{"formula": "tetragonal Cu₃Pt₄Ge", "sg": "I4/mmm, #139", "xc": "r2SCAN, harmonic", "lowest optical phonon at Γ (negative if imaginary) by r2SCAN [cm⁻¹]": 74, "highest phonon at Γ without the LO shift by r2SCAN [cm⁻¹]": 220, "lowest phonon among the waves that double the cell (negative if imaginary) by r2SCAN [cm⁻¹]": -7, "top of the phonon spectrum by r2SCAN [cm⁻¹]": 231}